Computed values

When the (10-10) surface of hcp Sn (P63/mmc) (11.7 Å film) is calculated with DFT-PBEsol (remark: doubtful), the N(E) within ~0.2 eV of E_F is 0.517 states/eV per atom.
We ran DFT-HSE06 on LaRhNiAl2 (P4/nmm) and found that its N(E) within ~0.2 eV of E_F is 0.455 states/eV per atom.
We ran BLYP on La4Ca3(101) surface (I4/mmm) (slab thickness = 3.7 Å) (remark: doubtful: the cells may differ in a second way, such as a distortion that only some of them made, so their differences needn't come from the stated change) and found that its N(E) within ~0.2 eV of E_F is 1.919 states/eV per atom.
When InZn3Ca2(010) surface (Cm) (slab thickness = 4.5 Å) is calculated with r2SCAN+D3(BJ)-ATM, the N(E) within ~0.2 eV of E_F is 0.674 states/eV per atom.
We ran DFT-r2SCAN on Ni2PtCo3Fe4(010) surface (Amm2) (slab thickness = 7.2 Å) and found that its N(E) within ~0.2 eV of E_F is 0.806 states/eV per atom, its spin polarization around the Fermi energy is -65.09 % and its largest local magnetic moment (spin contribution) is 3.148 μB.
We ran WC on NiRu2Sc3(110) surface (P4/mmm) (slab thickness = 4.5 Å) and found that its N(E) within ~0.2 eV of E_F is 0.802 states/eV per atom.
When Sc6Mg2O(111) surface (Fm-3m) (slab thickness = 15.6 Å) is calculated with DFT-HSE06, the N(E) within ~0.2 eV of E_F is 0.622 states/eV per atom.
When Mo5Nb(010) surface (C2/m) (slab thickness = 6.7 Å) is calculated with DFT-PBEsol (remark: doubtful), the N(E) within ~0.2 eV of E_F is 0.978 states/eV per atom.
When Al4Pt2Rh (R-3m) is calculated with TM, the N(E) within ~0.2 eV of E_F is 0.149 states/eV per atom.
We ran DFT-r2SCAN on a (001) film of ZnMgSr (approximately 8 Å thick, indexed in the ordered unit cell, with Ca on the outermost Sr sites) and found that its N(E) within ~0.2 eV of E_F is 0.674 states/eV per atom.
When ScLa2 (R32) is calculated with DFT-HSE06, the N(E) within ~0.2 eV of E_F is 1.207 states/eV per atom.
We ran DFT-PBEsol on In3Ca2(100) surface (Fdd2) (slab thickness = 10.8 Å) and found that its N(E) within ~0.2 eV of E_F is 0.661 states/eV per atom.
When the (001) surface of CrCo (Pmma) (4.3 Å film) is calculated with r2SCAN-L, the N(E) within ~0.2 eV of E_F is 1.562 states/eV per atom.
When a (100) film of Zn6Ir3Mg2 (thickness: approx. 9 Å, indexing: ordered cell) is calculated with BEEF-vdW, the N(E) within ~0.2 eV of E_F is 0.481 states/eV per atom.
We ran DFT-r2SCAN on TcBa3O6(010) surface (C2/m) (slab thickness = 12.0 Å) and found that its N(E) within ~0.2 eV of E_F is 0.811 states/eV per atom.
We ran DFT-PBEsol on the (100) surface of NaPrTiO4 (P4/nmm) (9.3 Å film) and found that its N(E) within ~0.2 eV of E_F is 0.904 states/eV per atom, its spin polarization around the Fermi energy is 98.41 % and its largest local magnetic moment (spin contribution) is 1.818 μB.
We ran BEEF-vdW on a sheet of Zr2NbSe6 (C2/m) (2 layers) and found that its N(E) within ~0.2 eV of E_F is 0.391 states/eV per atom.
We ran DFT-PBEsol on a (100) film of Au3BaGe (approximately 12 Å thick, indexed in the ordered unit cell, with Cu on the outermost Au sites) and found that its N(E) within ~0.2 eV of E_F is 0.428 states/eV per atom.
We ran DFT-r2SCAN on PtRh8(100) surface (I4/mmm) (slab thickness = 8.1 Å) and found that its N(E) within ~0.2 eV of E_F is 1.629 states/eV per atom.
When CoBaSi(100) surface (P4/nmm) (slab thickness = 7.8 Å) is calculated with DFT-PBEsol, the N(E) within ~0.2 eV of E_F is 0.751 states/eV per atom and the largest local magnetic moment (spin contribution) is 0.000 μB.
We ran DFT-r2SCAN on Mn5Nb4Zr(110) surface (P4/mmm) (slab thickness = 4.3 Å) (remark: doubtful) and found that its N(E) within ~0.2 eV of E_F is 0.874 states/eV per atom.
We ran HSEsol on PtV11(001) surface (Immm) (slab thickness = 18.7 Å) and found that its N(E) within ~0.2 eV of E_F is 0.784 states/eV per atom.
We ran DFT-PBEsol on NbIr (P4/mmm) and found that its N(E) within ~0.2 eV of E_F is 0.795 states/eV per atom and its Fermi velocity averaged over the Fermi surface is 6.319 10⁵ m/s.
We ran MS-B86bl on Pd3V2(001) surface (Cmcm) (slab thickness = 6.5 Å) and found that its N(E) within ~0.2 eV of E_F is 0.889 states/eV per atom, its spin polarization around the Fermi energy is 22.54 % and its largest local magnetic moment (spin contribution) is 2.192 μB.
When a (100) film of MoW3C4 (~7 Å slab cut parallel to {11-20} of the hexagonal parent structure, with Nb occupying the outermost Mo sites) is calculated with DFT-HSE06 (remark: doubtful), the N(E) within ~0.2 eV of E_F is 0.323 states/eV per atom.
We ran r2SCAN+rVV10 on NiFeTe (P-3m1) and found that its N(E) within ~0.2 eV of E_F is 0.575 states/eV per atom, its spin polarization around the Fermi energy is -3.03 %, its Hill shear modulus is 26.63 GPa, its modulus of elasticity (Hill average) is 68.48 GPa, its c11 is 157.3 GPa and its c12 is 73.57 GPa.
We ran DFT-PBEsol on Al4Cu2Ti3(010) surface (C2/m) (slab thickness = 6.4 Å) and found that its N(E) within ~0.2 eV of E_F is 0.910 states/eV per atom.
We ran DFT-PBEsol on NiZrSi2(100) surface (Cmcm) (slab thickness = 9.2 Å) and found that its N(E) within ~0.2 eV of E_F is 0.477 states/eV per atom.
We ran DFT-HSE06 on SnZnAu2Sr(100) surface (I-4m2) (slab thickness = 6.6 Å) (remark: doubtful) and found that its N(E) within ~0.2 eV of E_F is 0.399 states/eV per atom.
When the (100) surface of HfPtPdCu (I-4m2) (4.0 Å film) is calculated with r2SCAN+SOC, the N(E) within ~0.2 eV of E_F is 0.716 states/eV per atom.
We ran DFT-PBEsol on InLa3Mg2(101) surface (P4/mmm) (slab thickness = 14.8 Å) and found that its N(E) within ~0.2 eV of E_F is 1.146 states/eV per atom.
When the (101) surface of W5RuIr4 (P4/mmm) (10.9 Å film) is calculated with SG4, the N(E) within ~0.2 eV of E_F is 0.797 states/eV per atom.